First-principles data

When the gas-phase conversion of RhCl(PF3)2 to Rh(HCOO)(PF3)2 via protonolysis by HCOOH with release of HCl is calculated with r2SCAN-D4//ωB97X-D3(BJ) (remark: the same calculation in ωB97M-V missed its lab check on transition metals' reaction enthalpies), the reaction enthalpy at 298 K is -26.0 kJ/mol.